CdNiFe4O8 [R3m], on the lattice of MgNiFe4O8 by DFT-HSE06 (remark: doubtful) => calculated energy band gap 2.28 eV
YInN2 [C2/m], +2% uniaxial strain along [100], other dimensions held by DFT-PBEsol => calculated energy band gap 0.42 eV
Ba3SeTe2 [P3m1], 12% unlike-species pairs, P3m1 ordering by DFT-PBE => calculated energy band gap 1.62 eV
SnSe, sheet by GLLB-SC => calculated energy band gap 1.68 eV
InScN2 [P3m1], fixed InGaN2 cell by DFT (LDA) => calculated energy band gap 0.85 eV
CsBaBr3 [Pnma] by HSE06@PBE => calculated energy band gap 5.51 eV
HfTiTe4 [P-3m1] by HSEsol => calculated energy band gap 0.00 eV
CoNb3S6 [P6322] by GFN1-xTB (tight binding) => calculated energy band gap 0.00 eV [experimental value: band gap = 0 eV (metallic, no gap)]